[r²SCAN] a-In-Ga-O (cation ratio In:Ga = 1:2), Ga atom (bonded to 5 O at 1.86 to 2.03 Å), defect-free, quenched sample 8 (remark: such values missed their lab check; a learned potential made the glass; the sign means little, as η is near 1): ⁷¹Ga quadrupolar coupling constant C_Q = 13.0 MHz, ηQ = 0.92
[HSE06 on r2SCAN geometries] amorphous In-Ga-Zn-O (In:Ga:Zn = 2:3:1), O atom (bonded to 1 In and 2 Ga; 3.38 Å from the defect) at interstitial H (charge +1; as a hydroxyl; nearest metals Ga at 2.3 Å, Ga at 2.6 Å, In at 2.6 Å, In at 3.0 Å and Ga at 3.0 Å) (remark: such values missed their lab check; a learned potential made the glass): nuclear quadrupole coupling constant C_Q of ¹⁷O = 5.62 MHz